Computed values

* Sn₂Li₂BrCl₅ (P1, No. 1): r²SCAN (remark: doubtful) conduction-band effective mass 0.96 m_e
* Zn₂MgBeS₄ (P4̄2m, No. 111): r2SCAN+D4 conduction-band effective mass 0.27 m_e
* BaNb2O6 (C2/m): r2SCAN+D3(BJ) conduction-band effective mass 1.10 m_e
* BeAl2Te2Se2 (P1): r²SCAN (remark: doubtful) conduction-band effective mass 0.45 m_e
* Sr₄BaN₂Te₂ (C2/m, No. 12): HSE conduction-band effective mass 0.24 m_e
* PdPtGe2S4Se2 (Cm): rVV10 conduction-band effective mass 0.48 m_e
* CsLiMgTe2 (I-4m2): GGA-PBEsol conduction-band effective mass 0.36 m_e
* PbIn₂GeI₄Br₂ (Cm, No. 8): LDA conduction-band effective mass 0.31 m_e
* Ba2MgCrO6 (Fm-3m): r²SCAN conduction-band effective mass 1.15 m_e
* As₄SeS₃Br₄ (Cm, No. 8): r2SCAN+D3(BJ) conduction-band effective mass 0.44 m_e
* SnSc₂Se₃S (Cm, No. 8): r2SCAN+SOC conduction-band effective mass 0.40 m_e
* Na₂KRbSeS (Imm2, No. 44): GGA-PBEsol conduction-band effective mass 0.26 m_e